formula & space group & case & method & remark & result \\
\hline
amorphous oxide of In and Zn in the atomic ratio 1:1 & - & O atom (bonded to 2 In and 2 Zn at 1.98 to 2.38 Å), defect-free, quenched sample 3 & DFT (r2SCAN) & such values missed their lab check; a learned potential made the glass & ¹⁷O C_Q 1.70 MHz; electric field gradient asymmetry parameter 0.26 \\
PF$_{3}$(a) → PF$_{2}$(a) + F(a) on the Si-terminated (112) face of the tetragonal polymorph of MoSi$_{2}$ & - & - & RPBE//rev-vdW-DF2 & the reactant is unbound in this method, so this means little & activation energy (E$_{a}$) relative to the adsorbed reactant state 0.04 eV \\
a free-standing (001) film of 6 cation layers cut from monoclinic (P21/c) ZrO2 & - & with 2 × (O replaced by NH) on each face per 27 Å² cell & PBEsol on r2SCAN+rVV10 geometries & not checked against measurements & E$_{surf}$ (mean of both faces, relative to the crystal and free NH3 and H2O at 0 K) 2.67 J/m²; energy with respect to the bulk monoclinic (P21/c) phase and isolated NH$_{3}$ and H$_{2}$O molecules at 0 K 744.9 meV per cation; energy of reaction of the bare film with NH$_{3}$ to release H$_{2}$O, per O replaced by NH (exothermic if negative) 0.939 eV \\
the reaction CH3CH2OH* → CH3CH2O* + H* on Co(0001) & - & - & optB88-vdW//rev-vdW-DF2 & not checked against measurements & reaction energy relative to isolated adsorbed species, without coadsorbate interactions -0.82 eV \\
amorphous oxide of In and Zn in the atomic ratio 1:2 & - & O atom (bonded to 1 In and 3 Zn; 3.27 Å from the defect) at an O vacancy (charge 0; the missing O was bonded to 2 In and 2 Zn; nearest metals Zn at 1.7 Å, In at 1.8 Å, In at 2.1 Å, Zn at 2.9 Å and Zn at 3.5 Å) & DFT (r2SCAN) & not checked against measurements; a learned potential made the glass; it may ionize in a larger cell; with the core hole its sign may differ & initial-state chemical shift of the O 1s binding energy from its mean in the defect-free film 0.45 eV; initial-state contribution to the O 1s binding energy shift, referenced to the same atom with no defect present -0.09 eV \\
the gas-phase reaction LaF3 → LaF2 + F & - & - & a collision-limit estimate on ωB97M-V//PBE0-D3(BJ) & not checked against measurements & log10 of an upper bound on the high-pressure rate constant in s⁻¹ at 200 °C -55.6; log10 of an upper bound on the high-pressure rate constant in s⁻¹ at 300 °C -42.9; log10 of an upper bound on the high-pressure rate constant in s⁻¹ at 400 °C -34.1 \\
second intermediate in the aqueous oxidation of the Ge-Si bond of Ge(OSiH3)3-SiH3 (a cluster model of SiGe under its native oxide) by peracetic acid & - & 3 further explicit waters, etchant at 1 mol/L, multistep oxidation; at this point: with the bond broken and nothing in its place & ωB97M-V/SMD//B3LYP-D4 & - & intrinsic atomic orbital partial charge on the central germanium atom 0.87 e; q$_{IAO}$(leaving Si) 1.03 e \\
one Sb atom on free-standing graphene with a six-atom hole (one ring) & - & - & HSE06+rVV10 on r2SCAN+rVV10 geometries & not checked against measurements; the saddle is unconfirmed; leaving the opening costs more; this method shows no barrier at that structure & activation energy for penetration of the sheet from the site where it lands -0.01 eV \\
aqueous reaction with reactants S(O)$_{2}$(OH)(OOH) and SiH(SiH$_{3}$)$_{3}$ and products H$_{2}$SO$_{4}$ and SiH(SiH$_{3}$)$_{2}$(OSiH$_{3}$) & - & undissociated molecules at 1 mol/L in pure water, no explicit solvent & ωB97M-V/C-PCM//B3LYP-D4 & checked against only a few measurements & reaction Gibbs energy Δ$_{r}$G at 25 °C -501.2 kJ/mol \\
Si–Ge hydrolysis (cluster: SiH(GeH$_{3}$)$_{2}$-GeH$_{3}$, model for: SiGe, reagent and solvent: water) & - & 3 further explicit waters, in pure water, an alternative to the lowest path found, direct path with no adduct & ωB97M-V/SMD//B3LYP-D4 & this method missed its lab check; rough, as a constrained structure stands in for a saddle; ωB97M-V's barriers for Ge and SiGe are far above those from measured etch rates & overall free-energy barrier ΔG‡ (25 °C, largest climb from the reactants or any earlier minimum) 127.0 kJ/mol \\
h-BN & P6$_{3}$/mmc, No. 194 & hafnium atom occupying a boron lattice site (HfB) & DD-RSH-CAM & - & shortest Hf–N bond length, q = -2 2.01 Å; Δr(Hf) from the lattice site, q = -2 1.10 Å \\
amorphous Al$_{2}$O$_{3}$ with 7.2 OH/nm² & - & reaction C5HF6O2* + H2 → Hhfac + H* at a full inhibitor layer of hexafluoroacetylacetone (enol) (bound by Hhfac + OH* → C5HO2F6* + H2O; 2.7 per nm²), 1.11 nm² cell & ωB97M-V//r2SCAN+rVV10 & r2SCAN+rVV10 missed its lab check on layers' densities and losses; one patch of a glass that a learned potential made; the slab has a lower form & energy of the transition state with respect to the separated reactants 1.81 eV; largest on-path barrier, referenced to a local minimum along the path 1.71 eV; energy change of reaction from isolated reactants to adsorbed products 1.75 eV; reaction energy from the separated reactants to the separated products 2.30 eV; energy required to desorb the gaseous product 0.55 eV \\
monoclinic HfO$_{2}$ & - & zirconium-hydrogen pair (Zr$_{Hf}$–H$_{i}$), charge -1, C1 symmetry, local vibrational mode: the highest of 3 & HSE06 at r2SCAN's lattice & - & harmonic wavenumber 1494 cm^-1 \\
diamond cubic Si & Fd-3m & vacancy of Si next to a vacancy of Si, net spin 0 μB at charge 0 and 1 μB at charge -1 & DD-r2SCAN & may be a broken-symmetry spin state; the spin is unsure; such values missed their lab check & Franck–Condon energy E$_{FC}$ in final charge state 0, from the ground-state geometry of initial charge state -1 0.20 eV; Huang–Rhys factor for lattice relaxation after the charge-state change -1 → 0, evaluated in charge state 0 15; energy of the effective phonon mode at charge 0, 1D configuration coordinate for the 0/-1 transition 14 meV; Franck–Condon energy E$_{FC}$ in final charge state -1, from the ground-state geometry of initial charge state 0 0.17 eV; Huang–Rhys factor for lattice relaxation after the charge-state change 0 → -1, evaluated in charge state -1 13; energy of the effective phonon mode at charge -1, 1D configuration coordinate for the 0/-1 transition 13 meV \\
polar o-Hf$_{0.5}$Zr$_{0.5}$O$_{2}$ co-doped on the cation sublattice with Y (3.12%) and Ta (3.12%) & - & stress-free, one quasi-random Hf15Zr15YTaO64 cell, uniform polarization reversal with the polar and spacer layers swapping roles & r2SCAN+rVV10 & not checked against measurements; another path to the same state is lower & ΔE$_{sw}$ (switching barrier) 90.8 meV per formula unit \\
gaseous FeCl2(CO)⁻ & - & anion of: carbonyldichloroiron & ωB97M-V//ωB97X-D3(BJ) & - & ground-state multiplicity 4 \\
exchange reaction MoCl$_{4}$(g) + SiH$_{2}$I$_{2}$(g) → MoCl$_{3}$I(g) + SiH$_{2}$ClI(g) & - & - & r2SCAN-D4//ωB97X-D3(BJ) & not checked against measurements & activation enthalpy at 298 K relative to the separated reactants on the triplet surface 58.5 kJ/mol \\
polar orthorhombic (Pca21) Hf0.5Zr0.5O2 with Al on 6.25% of the cation sites, compensating vacancies on 1.56% of the O sites and uncompensated vacancies on 1.56% of the O sites & - & stress-free, one quasi-random Hf15Zr15Al2O62 cell, uniform polarization reversal with oxygen crossing the cation planes, through Pbcm & DFT (r2SCAN) & the same calculation in r2SCAN+rVV10 missed its lab check; real films switch at far lower fields & intrinsic coercive field for forward switching, from the steepest slope of the energy path 17.1 MV/cm; ideal coercive field from the steepest point of the switching energy profile, backward 15.2 MV/cm \\
second transition state in the aqueous cleavage of the Si-O bond of Si(OH)2-O in the ring Si(OH)2O(SiH2O)3 (a cluster model of SiO2) by H3PO4 & - & 3 further explicit waters, etchant at 1 mol/L, associative path; at this point: H transfer & B3LYP-D4/C-PCM & - & Si-O bond distance (bond to the leaving group) 1.856 Å; imaginary-mode frequency ν$_{i}$ (magnitude) 565 cm^-1 \\
gaseous HiPr-fmd⁺ & - & doublet, cation of: N,N'-diisopropylformamidine & ωB97X-D3(BJ) & - & least positive Hirshfeld (stockholder) charge carried by any one CH$_{3}$ group 0.09 e; highest q$_{Hirshfeld}$ among the CH$_{3}$ groups 0.10 e; least positive Hirshfeld (stockholder) charge carried by any one CH group 0.07 e; highest q$_{Hirshfeld}$ among the CH groups 0.25 e; charge from Hirshfeld population analysis on the N atom with no H attached -0.07 e; Hirshfeld group charge of NH 0.23 e \\
β-Si$_{3}$N$_{4}$ & - & nitrogen self-interstitial (N$_{i}$), net spin 0 μB at charge +1 and 1 μB at charge 0 & DD-r2SCAN & such values missed their lab check & vertical emission energy for recombination of a conduction band electron with the defect in charge state +1 4.18 eV; optical ionization energy (vertical) for electron detrapping from charge 0 6.43 eV; vertical PL energy, valence band hole captured by the defect at q = 0 0.52 eV; vertical photoionization energy for hole emission from charge state +1 2.77 eV \\
amorphous oxide with a metal composition of In:Ga:Zn = 2:1:2 & - & In atom (bonded to 6 O; 3.94 Å from the defect) at an O vacancy holding one H (charge +1; as H on metal; the missing O was bonded to 2 Ga and 1 Zn; nearest metals Ga at 1.8 Å, Zn at 2.1 Å, Ga at 2.3 Å, Zn at 2.9 Å and In at 3.2 Å) & DFT (r2SCAN) & such values missed their lab check, which had only other elements; a learned potential made the glass; the sign means little, as η is near 1 & ¹¹⁵In nuclear quadrupole coupling constant (C_Q) -202 MHz; electric field gradient asymmetry parameter 0.90 \\
gas-phase reaction SiH3(hmds) → SiH2 + SiMe3(NHSiMe3) & - & hmds: bis(trimethylsilyl)amido & CCSD(T)//PBE0-D3(BJ) & not checked against measurements & Δ‡H at 298 K (one step) 294.4 kJ/mol \\
Al(C2H5)I2 adsorbed on Al-terminated θ-CuAl2(001) & - & - & rev-vdW-DF2 & - & nearest-neighbour distance from adsorbate Al to surface Al 2.57 Å; d$_{min}$(I–Al), adsorbate I to surface Al 2.81 Å; d(Al–C) in the adsorbate 1.98 Å; d(C–C) in the adsorbate 1.54 Å; r$_{max}$(Al–I), adsorbate-internal bonds 2.75 Å \\
amorphous SiO2 with 4.1 OH per nm² & - & reaction O-H* + Ru(dmpd)2 → O-Ru(dmpd)* + Hdmpd (Ru(dmpd)2 = bis(2,4-dimethylpentadienyl)ruthenium) at a full inhibitor layer of acetic acid (bound by AcOH + OH* → C2H3O2* + H2O; 3.4 per nm²), 1.45 nm² cell, gas at 10 Pa & transition-state theory on ωB97M-V//r2SCAN+rVV10 & not checked against measurements; from a constrained structure, not a true saddle; one patch of a glass that a learned potential made; the slab has a lower form; with estimated vibrations & log10 of the net turnover frequency in s⁻¹ at 150 °C, neglecting competing reactions -9.4; log10 of the net turnover frequency in s⁻¹ at 250 °C, neglecting competing reactions -7.9; log10 of the net turnover frequency in s⁻¹ at 350 °C, neglecting competing reactions -6.9 \\
4H-SiC & P6$_{3}$mc, No. 186 & chromium atom occupying a silicon lattice site (CrSi), 4H polytype, charge +1, spin 1/2, on the hexagonal site of Si, about C1 symmetry, nucleus: Si with 4 C at 1.88 to 1.90 Å, 3.1 Å from the atom with the most spin, mean of 2 alike & PBEsol on HSE06 geometries & - & atomic spin population (Voronoi partitioning) 0.014 electrons \\
interstitial fluorine impurity just beneath the (111) face of iridium & - & the most weakly bound atom of an adsorbed layer of 10.3 F atoms/nm² (6 per cell), with the others left on the surface, most stable site 2.15 to 4.3 Å deep & rev-vdW-DF2 & this method missed its lab check on pure metals & energy relative to the adsorbed state F* 6.18 eV \\
oxygen vacancy in TiN(001)/a-Ta$_{2}$O$_{5}$/TiN(001) stack with oxygen content raised by 5.2 atoms per nm² & - & 4.4 Å from the electrode's outer plane at interface 1, in the amorphous Ta2O5, at a site bonded to 2 Ta, 8.6×10¹³ per cm² & DFT (r2SCAN) & one site in one model; includes another atom's leaving its site; includes a wider rearrangement of the stack; not checked against measurements & formation energy with the electron reservoir at the electrode Fermi level and O$_{2}$ molecules as the atomic reservoir 4.16 eV; scavenging energy to move this site's O into the electrode (negative if favourable), on an inner site of the electrode's N, which is pushed towards the interface or into it 4.32 eV; energy to transfer this site's O onto an already vacant N site of the electrode (negative if energetically favourable) -0.56 eV; energy cost of taking O from this site to the nearer interface (negative = energy gain) 2.66 eV \\
the gas-phase dissociation ZnHI → ZnI + H & - & - & r2SCAN-D4//ωB97X-D3(BJ) & not checked against measurements & bond dissociation energy D_0 3.19 eV \\
gaseous WOCl & - & 10 Pa in 100 Pa of N2 & unimolecular rate theory on CCSD(T)//PBE0-D3(BJ) & the same calculation in ωB97M-V missed its lab check on main-group rates; spin-orbit coupling is treated only roughly; a ground state's spin is unsure & log10 of the upper limit to the total single-step unimolecular decomposition rate in s⁻¹ at 100 °C -49.0; log10 of the upper limit to the total single-step unimolecular decomposition rate in s⁻¹ at 200 °C -36.6; log10 of the upper limit to the total single-step unimolecular decomposition rate in s⁻¹ at 300 °C -28.6; log10 of the upper limit to the total single-step unimolecular decomposition rate in s⁻¹ at 400 °C -23.0 \\
ionizing electron–SiCl$_{3}$(SH) collision producing SiCl$_{3}$ + SH⁺ + 2e in the gas phase & - & - & CCSD(T)//ωB97X-D3(BJ) & not checked against measurements & thermodynamic energy threshold E$_{thr}$ at 0 K 14.17 eV \\
gas-phase DEA reaction GaFBr$_{2}$ + e⁻ → GaBr$_{2}$⁻ + F & - & - & CCSD(T)//ωB97X-D3(BJ) & not checked against measurements & thermodynamic energy threshold E$_{thr}$ at 0 K 2.05 eV \\